Task: estimate the r²SCAN result for Ce on Hf's site in HfZrO4 (P-1) (an ordered alloy).
Answer: cerium Bader net charge at a total defect charge of 0 2.41 e and cerium Bader net charge at a total defect charge of -1 2.12 e